DFT results

[ωB97M-V//r2SCAN+rVV10 with a CCSD(T) cluster correction] amorphous SiO2 surface with 4.1 OH nm⁻², etch step (*O)3Si(OH) + HF(g) + NH3(g) → (*O)2SiF(OH) + *OH + NH3(g) (HF breaking the Si-O back bond, with NH3 as the proton's relay), initial first coordination shell of one Si: four O neighbors at 1.60, 1.63, 1.64, 1.64 Å, in-plane cell area 1.45 nm² (remark: not checked against measurements; one patch of a glass that a learned potential made; one site of one small amorphous model; the surface is metastable, as it has a lower form): ΔE_co-ads of the two molecules prior to reaction (negative means binding) = -1.55 eV, reaction energy from the separated reactants to the separated products = -0.84 eV, energy of the adsorbed products relative to the separated reactants, before desorption = -1.48 eV